DFT results

GdScO2 (R-3m) by mBJ => calculated excess of the least direct gap over the band gap in mBJ 0.09 eV
wollastonite (CaSiO3) (P-1), Ti on Ca's site by the study of a defect in HSE06 (with r²SCAN's lattice and size correction) => defect's donor level by HSE06, below the conduction-band bottom 2.12 eV, defect's deepest level by HSE06, from the nearer band edge 2.23 eV
beta-vanadia by r²SCAN+rVV10 => shear modulus 48 GPa, Young's modulus 115 GPa
chalcopyrite zinc tin diphosphide by G0W0 with spin-orbit coupling => calculated band gap 1.69 eV [observed: band gap = 1.66 eV (chalcopyrite, at Γ)]
Ag8MnAl7Te16 (I-4) by HSEsol => volume 29.9 Å³ per atom
Ga<sub>2</sub>ZnSc<sub>3</sub> (P-3m1, trigonal), (01-12) surface plane by DFT-r2SCAN => surface energy 1.46 J/m²
Mg2WPt9 (P4/mmm) by DFT-r2SCAN => shear modulus 100 GPa, Young's modulus 263 GPa
NbTi<sub>3</sub>C<sub>2</sub> (R-3m, rhombohedral) by DFT-HSE06 => bulk modulus in HSE06 168 GPa, shear modulus in HSE06 41 GPa, Young's modulus in HSE06 115 GPa
Ag2InGaO4 (P2/m) by evGW0 from r²SCAN => least direct gap by evGW0 2.11 eV
ZnGa2GeN4 (Pmn21), neutral N vacancy, N-rich by DFT-r2SCAN => defect formation energy 3.73 eV
6H-TcBaO<sub>3</sub> (P6<sub>3</sub>/mmc, hexagonal), (10-11) surface plane by DFT-r2SCAN (remark: on (10−11), nearest to Tc) => barrier to splitting gaseous H2 in r2SCAN 0.163 eV
Mg2InPN4 (Pc) by DFT-HSE06 => calculated least direct gap 3.74 eV, calculated band gap with spin-orbit coupling 3.55 eV